Simulation summary

r2SCAN gives TiZr2HfS4O4 in C2, #5 (remark: doubtful: it includes the strain energy of another functional's geometry) a formation energy referenced to the C222 phases of HfZr2TiO8 and HfZr2TiS8 of 203.2 meV atom⁻¹.